Simulation summary

formula & functional & remark & log₁₀ of the desorption rate coefficient in s⁻¹ at 200 °C & log₁₀ of the desorption rate coefficient in s⁻¹ at 300 °C & log₁₀ of the desorption rate coefficient in s⁻¹ at 400 °C \\
\hline
Al(C2H5)3 adsorbed on Al/Ru-terminated RuAl(110) & detailed balance with unit sticking on optB88-vdW//rev-vdW-DF2 & the same calculation in rev-vdW-DF2 missed its lab check on binding energies & -4.9 & -0.6 & 2.4 \\
CH$_{3}$N(CH$_{3}$)CH$_{2}$C(CH$_{3}$)O on Al/Cu-terminated η2-CuAl(001) (axis setting b < c < a) & detailed balance with unit sticking on RPBE//rev-vdW-DF2 & the same calculation in rev-vdW-DF2 missed its lab check on binding energies & 7.3 & 9.5 & 11.1 \\
cyclo[CH$_{2}$CH$_{2}$CH$_{2}$CH$_{2}$CH$_{2}$CH$_{2}$] on the Mo/Si-terminated tetragonal MoSi$_{2}$(110) surface & detailed balance with unit sticking on rev-vdW-DF2 & this method missed its lab check on binding energies & 9.0 & 10.1 & 10.8 \\
adsorbed HCN on the Al-terminated ZrAl$_{3}$(110) slab in the D0₂₃ structure & detailed balance with unit sticking on r2SCAN+rVV10//rev-vdW-DF2 & the same calculation in rev-vdW-DF2 missed its lab check on binding energies & -2.8 & 0.7 & 3.1 \\